DFT results

GeMoO4 (C2/m) by DFT-r2SCAN => modulus of rigidity 126 GPa, elastic modulus (E) 326 GPa
PrCoH (I41/amd, tetragonal) by DFT-r2SCAN (remark: 4f moments left out) => total magnetic moment per atom 0.4 μB per atom
MoCuAsS (R3m, rhombohedral) by r2SCAN+rVV10 => modulus of rigidity 63 GPa, elastic modulus (E) 164 GPa
KTiF4 (Pnma, orthorhombic) by r2SCAN+U => maximum on-site magnetic moment 0.70 Bohr magnetons, saturation magnetisation μ_0M_s 0.00 T, energy gain of the FM state over the most stable alternative spin configuration -8 meV per magnetic atom
aluminium phosphate (P42/m, tetragonal) by r2SCAN+rVV10 => incompressibility 43 GPa; vs expt.: AlPO4 (berlinite, P3121): bulk modulus = 29.3 GPa (298 K, adiabatic, constant electric field)
Ti2GaB2 (P-6m2) by DFT-r2SCAN => average volume per atom 12 Å3/atom
Mn3AgAsTe2 (001) surface (Imm2, orthorhombic) by r2SCAN+rVV10 (remark: may be polar) => γ_surf 0.2 J/m^2
Zr3O4NF (010) surface (Amm2, orthorhombic) by DFT-r2SCAN => IP 6.8 eV
silicon disulfide (P42/nmc, tetragonal) by DFT-HSE06 => theoretical energy band gap 2.5 eV
GeSi2Se6 (P21/c) by r2SCAN+rVV10 => theoretical energy band gap 1.9 eV
AuTaSbS5 (P-1, triclinic) by r2SCAN+rVV10 => E_form -0.5 eV atom⁻¹
Dy2MoO5 (P2/m, monoclinic) by DFT-HSE06 (remark: 4f levels left out) => theoretical energy band gap 1.6 eV